Compound & Symmetry & System & Functional & Remark & Specific surface energy [J m⁻²] & experiment \\
\hline
trigonal ordered CdS$_{0.75}$Se$_{0.25}$ & P3m1 & (11$\bar{2}$0) face, t$_{film}$ = 4.2 Å & GGA-PBE & - & 0.24 & - \\
orthorhombic Hf$_4$CN & Cmmm & (100) face, t$_{film}$ = 11.4 Å & GGA-PBE & - & 2.36 & - \\
B2 cobalt aluminide & Pm$\bar{3}$m & (110) face, t$_{film}$ = 10.1 Å & PET-OMat-S (machine-learned potential) & - & 2.08 & - \\
trigonal Mg$_2$ZnO$_3$ & P$\bar{3}$m1 & (10$\bar{1}$0) face, t$_{film}$ = 5.1 Å & rigid-ion Morse (force field) & - & 2.28 & - \\
bcc indium & - & (110) face, t$_{film}$ = 10.5 Å & GGA-PBEsol & - & 0.44 & In (I4/mmm): mean surface energy 0.63 J/m² (generally measured just below melting point) \\
B27 titanium monosilicide & - & (100) face, t$_{film}$ = 9.8 Å & GGA-PBEsol & doubtful: it includes the strain energy of another functional's geometry & 2.55 & - \\
Ru2PSb & Pmn21 & (100) surface, 4.7 Å film & GGA-PBE & - & 1.26 & - \\
monoclinic Ga$_2$Al$_3$NP$_4$ & Cm & (010) face, t$_{film}$ = 5.6 Å & GGA-PBE & doubtful: it includes the strain energy of another functional's geometry & 0.87 & - \\
MgCd4Se3Te2 & R3m & (11-20) surface, 8.8 Å film & LAK & doubtful: it includes the strain energy of another functional's geometry & 0.32 & - \\
cubic aluminum nitride & F$\bar{4}$3m & (110) face, t$_{film}$ = 14.0 Å & GGA-PBE & - & 2.22 & - \\
orthorhombic zirconium ruthenium phosphide & Pnma & (010) face, t$_{film}$ = 3.9 Å & vdW-DF-C09 & doubtful: it includes the strain energy of another functional's geometry & 2.71 & - \\
hexagonal rubidium antimonide & - & (0001) face, t$_{film}$ = 16.7 Å & GGA-PBEsol & - & 0.18 & - \\
trigonal TaNb$_2$Ru$_9$ & P$\bar{3}$m1 & (0001) face, t$_{film}$ = 13.3 Å & GGA-PBEsol & - & 2.57 & - \\
rhombohedral ordered AlP$_{0.5}$As$_{0.5}$ & R3m & (11$\bar{2}$0) face, t$_{film}$ = 6.0 Å & PET-OMAD-S+D3(BJ) (machine-learned potential) & - & 1.19 & - \\
monoclinic Ag$_2$Cu$_3$Al$_5$ & C2/m & (010) face, t$_{film}$ = 4.1 Å & revPBE+D3(BJ) & doubtful: it includes the strain energy of another functional's geometry & 1.78 & - \\
triclinic CoCuAs$_4$ & P$\bar{1}$ & (110) face, t$_{film}$ = 8.7 Å & PET-OMat-S (machine-learned potential) & - & 0.37 & - \\
L10 MnGa & P4/mmm & (110) face, t$_{film}$ = 11.3 Å & PET-OMat-S (machine-learned potential) & - & 1.29 & - \\
monoclinic tantalum diphosphide & C2/m & (100) face, t$_{film}$ = 3.9 Å & GGA-PBEsol & - & 2.50 & - \\
YGaO3 & C2/m & (001) surface, 12.0 Å film & GGA-PBEsol & - & 1.56 & - \\
zinc-blende InSb & F-43m & (110) surface, 9.2 Å film & PET-OMat-S (machine-learned potential) & - & 0.35 & - \\
baddeleyite-type hafnium oxide & - & (001) face, t$_{film}$ = 7.8 Å & GGA-PBE & doubtful: it includes the strain energy of another functional's geometry & 1.29 & - \\
HfZrAs4 & Pmn21 & (100) surface, 7.3 Å film & GGA-PBEsol & - & 1.42 & - \\
rhombohedral CuInPI & R3m & (11$\bar{2}$0) face, t$_{film}$ = 6.2 Å & DFT-LDA & - & 0.54 & - \\
hexagonal Pt$_2$B & P6$_3$/mmc & (10$\bar{1}$0) face, t$_{film}$ = 5.1 Å & GGA-PBE & - & 1.11 & - \\